According to RPBE, a near-interface Si dangling bond with three O neighbours in SiO$_2$/Si(001) (model 2) (2.6 Å into the amorphous SiO2 from interface 1, total charge 0, reaction: Si• + HF → Si-F + H) (remark: one path at one site in one model; the released atom ends up bonded, not free; not checked against measurements) has a saddle-point energy relative to the neutral dangling bond and HF at infinite separation of 0.83 eV and a ΔE$_{rxn}$ (separated reactants → separated products) of -0.62 eV.
According to LC-ωPBE, an As dangling bond backed by one As atom, one Ga atom and one In atom near the Al$_2$O$_3$ interface with the As-terminated (001) face of In$_{0.5}$Ga$_{0.5}$As (1.4 Å into the In0.5Ga0.5As from interface 2, the lower As-terminated (001) face of In0.5Ga0.5As against Al2O3, total charge 0, reaction: among the atoms of As• + HF, a step that breaks As-H and forms As-H) (remark: one path at one site in one model; a more direct path may be much lower; the dangling bond's spin starts on another atom; more than one step, with one saddle converged; not checked against measurements) has a saddle-point energy relative to the neutral dangling bond and HF at infinite separation of 1.22 eV.
According to RPBE, a Ge DB backed by three Ge atoms near the Ge(001)/GeO$_2$ interface (1.5 Å into the Ge from interface 2, total charge 0, reaction: Ge• + HF → Ge-F + H) (remark: one path at one site in one model; the released atom ends up bonded, not free; more than one step, with one saddle converged; not checked against measurements) has a saddle-point energy relative to the neutral dangling bond and HF at infinite separation of 1.84 eV.